Simulation summary

| formula | system | method | remark | result |
|---|---|---|---|---|
| α-quartz SiO₂ | C_O–Ge_Si, charge 0, spin 1, about C1 symmetry, nucleus: O with 2 Si at 1.61 to 1.62 Å, 2.75 Å from the atom with the most spin | r2SCAN on HSE06 geometries | - | ¹⁷O CQ -4.85 MHz; spin density integrated over the atom's Voronoi cell 0.035 electrons |
| low-density a-InGaZnO₄ (ρ = 4.75 g/cm³) | 10 O atoms (those within 4 Å of the defect) at an O vacancy holding one H (charge +1; as H on metal; the missing O was bonded to 2 In and 1 Zn; nearest metals In at 1.7 Å, In at 2.4 Å, Ga at 3.1 Å, Zn at 3.3 Å and In at 3.6 Å) | r2SCAN | not checked against measurements; a learned potential made the glass; without the cell's charged background, about 0.2 eV higher per unit of positive charge | average initial-state O 1s core-level binding energy shift relative to the same atoms in the defect-free structure 0.03 eV |